Compound	System	Functional	Remark	Result
Si(110), with one H on each top Si atom, then modified (added H: 9.6 per nm²)	recoil ejection of H from the surface, kick along the outward normal to the H atom, which has 1 H-Si bond to the surface and is outermost, 1.25 nm² cell at 0 K	r2SCAN+rVV10 on r2SCAN geometries	the same calculation in r2SCAN missed its lab check on differences between elements' cohesive energies	ΔE for removal of neutral H to infinity (all atoms frozen) 3.73 eV
Mo(110), with half a layer of O in threefold hollows (2×1), then modified (added F: 7.2 per nm²)	recoil ejection of F from the surface, F atom 0.02 Å below the topmost atom, with 3 F-Mo bonds to the surface, recoil along the outward surface normal, 1.12 nm² cell, 0 K	r2SCAN+rVV10 on r2SCAN geometries	the same calculation in r2SCAN missed its lab check on differences between elements' cohesive energies	ΔE for removal of neutral F to infinity (all atoms frozen) 4.99 eV
clean Ge(100)-p(2×2) buckled-dimer surface after addition of 6.3 F atoms per nm²	recoil ejection of F from the surface, primary knock-on atom F in the topmost position, 1 F–Ge bond to the slab, directed along the normal toward vacuum, 1.28 nm² cell, 0 K	RPBE on r2SCAN geometries	the same calculation in r2SCAN missed its lab check on differences between elements' cohesive energies	ΔE for removal of neutral F to infinity (all atoms frozen) 4.46 eV
initially clean Al(111) with 4.8 O atoms added per nm²	recoil ejection of O from the surface, O atom 0.01 Å below the topmost atom, with 3 O-Al bonds to the surface, recoil along the outward surface normal, 0.83 nm² cell, 0 K	PBEsol on r2SCAN geometries	the same calculation in r2SCAN missed its lab check on differences between elements' cohesive energies; may be of another electronic state than r2SCAN's	ΔE for removal of neutral O to infinity (all atoms frozen) 8.15 eV
rearranged form of bare monoclinic HfO2(001), then modified (O replaced by 2 Br: 0.9 per nm²)	recoil ejection of HfBr from the surface, kick along the outward normal to the group HfBr as a whole with ligands that it shared with its neighbours, which has 4 Hf-O and 1 Hf-Br bonds to the surface and whose Hf lies 1.93 Å below the highest atom, 1.06 nm² cell at 0 K	DFT (r2SCAN)	not checked against measurements	frozen-geometry removal energy E_rem of neutral HfBr 18.79 eV
hydroxylated α-Al2O3(0001), with 15.3 bridging OH per nm², then modified (added HCl: 0.7 per nm²)	recoil ejection of Cl from the surface, kick along the outward normal to the Cl atom, which has no covalent bonds to the surface and is outermost, 1.37 nm² cell at 0 K	DFT (r2SCAN)	not checked against measurements; it's an ion on the surface but leaves neutral, so this includes moving an electron	ΔE for removal of neutral Cl to infinity (all atoms frozen) 5.52 eV